compound  symmetry  case  theory  calculated bandgap [eV]
Ga5Al3TeSe7  P3m1, No. 156  -2.25% biaxial strain in the (0001) plane  HSE06+D3  0.81